Calculated properties

crystal, space group, case, method, remark, result
IrRhAl4, I4/mmm, "Zn substituting for Rh, 1 in 4", MACE-MPA-0 (machine-learned potential), -, substitution energy 2.72 eV
monoclinic B2 Co1 Fe1, #11, "(010) slab, film thickness 9.0 Å", PET-OMat-S (machine-learned potential), -, surface energy 3.03 J/m2
hexagonal Cl3 Cs1 Ni1, #194, "(11-20) slab, film thickness 10.6 Å", DFT (PBEsol), -, ionization energy 5.20 eV
VOClBr, Imm2, -, PBE+D3(BJ), -, volume 19.5 Å³/atom
hexagonal Cr2 Ta1, #194, "(10-10) slab, film thickness 4.2 Å", DFT (PBEsol), doubtful, density of states within about 0.2 eV of the Fermi level 1.589 states/eV per atom
NaFeF3, Cmcm, "(110) surface, 6.0 Å film", DFT (PBE), -, electron affinity 3.54 eV
orthorhombic ordered NbAs0.5P0.5, #44, "carbon-for-arsenic substitution (C_As), substitution level 1/9", DFT (PBE), -, density of states within about 0.4 eV of the Fermi level 0.321 states/eV per atom
monoclinic Ga1 Nb1 O4, #12, "(100) slab, film thickness 11.9 Å", r2SCAN meta-GGA, -, ionization energy 8.03 eV